Simulation summary

HSE06@PBE run on Hf3ZrS4Se4 (space group P3m1), +2.4% biaxial strain in the (0001) plane, other dimensions held finished: calculated smallest direct gap = 1.646 eV
DFT (r2SCAN) run on Pb2ZrTiO6 (space group Pmm2), +1% biaxial strain in the (001) plane finished: calculated smallest direct gap = 2.726 eV
DFT-PBE run on ZnCl2, sheet finished: calculated smallest direct gap = 4.479 eV
DFT (LDA) run on YAlN2 (space group P-6m2) finished: calculated smallest direct gap = 0.578 eV